C solute at the bcc W Σ7 (321)[-111] STGB, interstitial impurity, 5.32 impurity atoms per nm² / r²SCAN (remark: the solute changed the boundary's structure) / d_min(C-W) 2.17 Å / Bader charge qB of the C impurity -1.49 e / segregation-induced normal expansion of the grain boundary, relative to the undecorated boundary 0.08 Å